Calculated properties

| formula | system | functional | remark | result |
|---|---|---|---|---|
| the reaction SiBr3* → SiBr2* + Br* on Si-terminated C49-TiSi2(021) (axes a < c < b) | - | r2SCAN+rVV10//rev-vdW-DF2 | not checked against measurements | reaction energy for separately adsorbed reactants and products -0.83 eV |
| amorphous HfO2 with 6.7 OH per nm² | reaction O-H* + Ru(tmm)(CO)3 → O-Ru(CO)3(tmm·H)* (Ru(tmm)(CO)3 = tricarbonyl(trimethylenemethane)ruthenium) at a full inhibitor layer of butylphosphonic acid (bound by BuPO3H2 + OH* → PC4H10O3* + H2O; 3.3 per nm²), less one molecule per cell,, 1.19 nm² cell | HSE06-D3(BJ)//r2SCAN+rVV10 | not checked against measurements; a product has no bond to the surface, and might desorb; one patch of a glass that a learned potential made | energy of the adsorbed products relative to the separated reactants -0.51 eV |
| the reaction SiFN(CH3)2* → SiN(CH3)2* + F* on Si-terminated CoSi2(111) | - | r2SCAN+rVV10//rev-vdW-DF2 | not checked against measurements | reaction energy for separately adsorbed reactants and products 0.26 eV |
| W (110), bare | reaction SiH3(NiPr2) → SiH2(NiPr2)* + H* (SiH3(NiPr2) = (diisopropylamino)silane), simulation cell cross-section 1.13 nm² | r2SCAN+rVV10 | not checked against measurements; other bonds change too | energy of the adsorbed products relative to the separated reactants -4.10 eV |
| c-[C(CH(CH<sub>2</sub>)<sub>2</sub>)CHCC(CH<sub>3</sub>)(O)CHCH]* + O* → c-[C(CH(CH<sub>2</sub>)<sub>2</sub>)CCHC(CH<sub>3</sub>)(O)CCH]* + OH* on Ru(10-15) | - | optB88-vdW//rev-vdW-DF2 | not checked against measurements | reaction energy for separately adsorbed reactants and products 0.58 eV |
| Al(C<sub>2</sub>H<sub>5</sub>)<sub>2</sub>Cl* dissociation to Al(C<sub>2</sub>H<sub>5</sub>)Cl* + C<sub>2</sub>H<sub>5</sub>* on RuAl(100)-Al | - | RPBE//rev-vdW-DF2 | this method puts whole depositions too far uphill | reaction energy for separately adsorbed reactants and products 0.11 eV |
| organosilicate glass (SiCOH) with CH2 as a quarter of its bridges (modelled as Si32C16O48H32) | reaction Si-O + HBr → Si-Br + H-O of one molecule with one Si-O bond, at one 1.64 Å bond picked for a low transition state, with the attacked Si bonded to 3 O and 1 C, and the leaving O to 2 Si at an angle of 135° to the bond | r2SCAN+rVV10 | this method missed its lab check on reaction energies; the glass is a bond-switching model | reaction energy relative to the gas-phase molecule and the pristine glass (negative = exothermic) 0.36 eV |
| splitting of adsorbed CH into C and H adatoms on Al/Sc-terminated Al<sub>3</sub>Sc(111) | - | rev-vdW-DF2 | not checked against measurements; an adsorbed atom has sunk below the surface | reaction energy for separately adsorbed reactants and products -0.41 eV |